Calculated properties

Sc2NiPd5 [Pbam] by DFT (r2SCAN) → Sc 3d PDOS per atom integrated over occupied states 1.8, EF-referenced center of mass of the occupied Sc 3d partial DOS -2.66 eV, Ni 3d PDOS per atom integrated over occupied states 8.8, EF-referenced center of mass of the occupied Ni 3d partial DOS -1.42 eV, Pd 4d PDOS per atom integrated over occupied states 9.3, EF-referenced center of mass of the occupied Pd 4d partial DOS -3.02 eV
SrGe2O5 [C2/c] by DFT (r2SCAN) → me* (7° from c*) 0.34 m_e, electron effective mass along b 0.35 m_e, electron effective mass along a direction 7° from [100] 0.38 m_e